First-principles data

At the DFT-HSE06 level, MgPb₂Se₃ (P3̄m1, no. 164) shows a calculated largest spacing between adjacent energy levels near the Fermi level of 0.635 eV and a calculated gap between the highest occupied and lowest unoccupied levels of 0.635 eV.

At the PBEsol0 level, a neutral Al vacancy (site 3 of 3) in InAl5P6 (C222) (24-atom cell) (remark: doubtful: a hybrid seldom loses a moment, so this one has probably kept a false state from its start) shows a calculated largest spacing between adjacent energy levels near the Fermi level of 1.461 eV, a calculated gap between the highest occupied and lowest unoccupied levels of 0.000 eV, a net spin magnetisation per cell of 0.000 μ_B and a max. atomic spin moment ms of 0.000 μ_B.

At the DD-r²SCANH level, the point defect Te_Sn in rutile tin(IV) oxide (1 in 8) shows a calculated largest spacing between adjacent energy levels near the Fermi level of 2.683 eV and a calculated gap between the highest occupied and lowest unoccupied levels of 2.683 eV. Experimentally, undoped SnO2 (rutile, P42/mnm) has a band gap of 3.7 eV (0 K).

According to mBEEF, the point defect Ga_Cd (site 1 of 2) in cadmium metatitanate (CdTiO₃) (Pmc2₁, no. 26) (1 in 8) has a calculated largest spacing between adjacent energy levels near the Fermi level of 2.685 eV and a calculated gap between the highest occupied and lowest unoccupied levels of 0.000 eV. Experiment gives undoped CdTiO3 (phase not stated) a band gap of 2.8 eV.

According to DFT-HSE06, a neutral B vacancy in CsBC4N4 (C2/c) (40-atom cell) has a calculated largest spacing between adjacent energy levels near the Fermi level of 4.988 eV, a calculated gap between the highest occupied and lowest unoccupied levels of 1.290 eV, a net spin magnetisation per cell of 1 μ_B and a max. atomic spin moment ms of 0.095 μ_B.

At the PBEsol+D3(BJ) level, the neutral point defect V_P (site 5 of 5) in Ga₆AlP₅As₂ (Cm, no. 8) (42-atom cell) shows a calculated largest spacing between adjacent energy levels near the Fermi level of 0.627 eV and a calculated gap between the highest occupied and lowest unoccupied levels of 0.000 eV.

According to DFT-HSE06, the point defect Se_S (3-fold site) in AgAuS₂ (P2₁/c, no. 14) (6.25% Se) has a calculated largest spacing between adjacent energy levels near the Fermi level of 1.121 eV and a calculated gap between the highest occupied and lowest unoccupied levels of 1.121 eV.

According to DFT-r2SCAN, the neutral point defect V_As in CsNa₂As (Pmmn, no. 59) (32-atom cell) has a calculated largest spacing between adjacent energy levels near the Fermi level of 0.343 eV and a calculated gap between the highest occupied and lowest unoccupied levels of 0.049 eV.